Computed values

## Ga5AlSb5As (Pmm2), (011) surface
r2SCAN+rVV10 results
surface formation energy: 0.78 J m⁻²

## (103)-oriented Pt11Ge6 surface (P-4m2)
r2SCAN results
surface formation energy: 1.11 J m⁻²

## (010)-oriented CsCuHfSe3 surface (Cmcm)
r2SCAN results
surface formation energy: 0.26 J m⁻²

## (010)-oriented KMg4P3 surface (Cmcm)
r2SCAN results
surface formation energy: 0.52 J m⁻²

## (40-1)-oriented CuVMoO6 surface (C2/m)
r2SCAN+U+rVV10 results
surface formation energy: 0.57 J m⁻²

## (010)-oriented Hf8N surface (Pnnm)
r2SCAN results
surface formation energy: 2.10 J m⁻²

## (001)-oriented Cs3Pt6Ge4Si2 surface (Fmmm)
r2SCAN results
surface formation energy: 0.28 J m⁻²

## Ta5W2C5 (I4/mmm), (001) surface
r2SCAN results
surface formation energy: 1.76 J m⁻²

## (10-11)-oriented CdPoO3 surface (R-3)
r2SCAN results
surface formation energy: 0.58 J m⁻²

## (10-1)-oriented Cs4ZnSe3 surface (P2_1/m)
r2SCAN results
surface formation energy: 0.16 J m⁻²

## (104)-oriented ZrNi2Si2 surface (I4/mmm), NSP calculation
r2SCAN results
surface formation energy: 1.98 J m⁻²

## (131)-oriented BaAuInS3 surface (Cmcm)
r2SCAN+rVV10 results
surface formation energy: 0.40 J m⁻²

## (11-20)-oriented Li2TlMgSbSe4 surface (R3m)
r2SCAN+rVV10 results
surface formation energy: 0.55 J m⁻²

## (111)-oriented Cs6Ga13Ge13As8 surface (F-43m)
r2SCAN+rVV10 results
surface formation energy: 0.55 J m⁻²

## (010)-oriented CoOF surface (Pmn2_1)
r2SCAN+U results
surface formation energy: 0.61 J m⁻²

## Ac2BiO2 (Cmce), (112) surface
r2SCAN results
surface formation energy: 0.76 J m⁻²

## (100)-oriented KNaTa2O6 surface (Fm-3m)
r2SCAN results
remark: may be polar
surface formation energy: 1.28 J m⁻²

## CsB2C4N (Amm2), (100) surface
r2SCAN+rVV10 results
remark: may be polar
surface formation energy: 0.67 J m⁻²

## (211)-oriented Ta4Pt4In3Ga surface (P-43m)
r2SCAN+rVV10 results
remark: may be polar
surface formation energy: 2.39 J m⁻²

## (110)-oriented HfAl2Si surface (I4/mmm)
r2SCAN results
surface formation energy: 1.48 J m⁻²

## (100)-oriented PbNb8O21 surface (P2/c)
r2SCAN results
surface formation energy: 0.54 J m⁻²

## (111)-oriented Na2MgCl4 surface (Fd-3m)
r2SCAN+rVV10 results
remark: perhaps lowered by a distortion
surface formation energy: 0.42 J m⁻²

## (100)-oriented Ti3Si surface (Pm-3m)
r2SCAN results
surface formation energy: 1.92 J m⁻²

## Ni3CuZn4 (Pmm2), (100) surface, no spin
r2SCAN results
surface formation energy: 1.51 J m⁻²

## TiAl2Ge (I4/mmm), (001) surface
r2SCAN results
surface formation energy: 1.15 J m⁻²

## (210)-oriented AgBiP2S6 surface (P2_1)
r2SCAN+rVV10 results
surface formation energy: 0.34 J m⁻²

## (021)-oriented CoNi2 surface (Cmcm)
r2SCAN results
surface formation energy: 2.41 J m⁻²

## (321)-oriented Pd8Zn3Al4Ge surface (Pm-3m)
r2SCAN results
surface formation energy: 1.35 J m⁻²

## (110)-oriented chalcopyrite InAlAs2 surface
r2SCAN+rVV10 results
surface formation energy: 0.83 J m⁻²

## (011)-oriented PbBe3O4 surface (Ama2)
r2SCAN results
surface formation energy: 0.97 J m⁻²

## (213)-oriented LaNiRu surface (Imma), NSP calculation
PBEsol results
surface formation energy: 1.58 J m⁻²

## Ni3ZnN (Pm-3m), (310) surface, no spin
PBEsol results
surface formation energy: 1.85 J m⁻²